gaseous AlMe2(CH2SiMe3), name: dimethyl(trimethylsilylmethyl)aluminium by r2SCAN-D4//ωB97X-D3(BJ) -> adiabatic ionization energy (AIE) 7.91 eV
YRh3Si2 (Imma), r2SCAN structure, axes c < a < b by r2SCAN + Boltzmann transport with a constant mean free path (remark: this method missed its lab check; so anisotropic that a polycrystal's value can lie far from the mean) -> Hall carrier density at 295 K from the absolute value of the average Hall coefficient 0.368 ×10²² cm⁻³, Hall mobility per nanometre of carrier mean free path (T = 295 K) 4.52 cm²/(V s)
alpha-AlF3 (R-3c), interstitial Mo by r2SCAN with HSE06 band edges (remark: a lower state may be missing; less sure for a partly filled d or f shell; an unsure finite-size correction; the carriers may be the host's own; a charge may not be stable; the host's gap may be too narrow) -> (+4/+3) charge transition level above the VBM 0.87 eV, (+4/+3) charge transition level below the CBM 9.65 eV
graphite(0001) slab, one impact of a neutral 5 eV Ar atom, polar angle of incidence 45°, impact parameters of 1.47 Å and 0.92 Å with respect to two first-layer C atoms, surface temperature 0 K by r2SCAN molecular dynamics (remark: not checked against measurements; one trajectory, not a mean) -> number of substrate bonds left broken 0.00
amorphous Al$_2$O$_3$ with 7.2 F/nm², reaction AlBr* + F* + SiBr4(g) → AlBr2* + SiFBr3(g) at a top Al atom (originally bonded to 2 O and 2 F), 1.11 nm² surface cell by RPBE//r2SCAN+rVV10 (remark: not checked against measurements; a state may be metastable; one patch of a glass that a learned potential made; the surface is metastable, as it has a lower form) -> reaction energy of ligand uptake -0.18 eV
[1$\bar{1}$0] asymmetric tilt Σ3 (771)/(113) GB of Ge (diamond structure) by HSE (remark: not checked against measurements; a lower structure may exist; may not be converged) -> separation work 2.05 J m-2
amorphous hydrogenated silicon with 10 at.% hydrogen content (simulated as H$_{12}$Si$_{108}$), reaction Si-H + H2 → Si-H + H2 of one molecule with one Si-H bond, at one 1.49 Å bond picked as typical, with the attacked Si bonded to 1 H and 3 Si, and the leaving H to 1 Si by transition-state theory on r2SCAN+rVV10 (remark: not checked against measurements; a learned potential made the glass; other bonds change too; some cells of the glass have a lower form; no tunnelling or back reaction) -> decadic logarithm of the rate in s⁻¹, normalised per bond, with the dissolved molecules in equilibrium with 1 bar of gas at 400 °C -11.8, decadic logarithm of the rate in s⁻¹, normalised per bond, with the dissolved molecules in equilibrium with 1 bar of gas at 900 °C -3.8
ionization of [Ni(NH$_3$)$_3$(H$_2$O)$_3$]²⁺ in water to H⁺ and the conjugate base [Ni(NH$_3$)$_3$(OH)(H$_2$O)$_2$]⁺ by r2SCAN-D4/SMD//B3LYP-D4 with 12 explicit outer waters (remark: the same calculation in ωB97M-V/SMD missed its lab check; the method's mean absolute error on like measurements is 2.6 log units) -> pK_a at 25 °C 7.2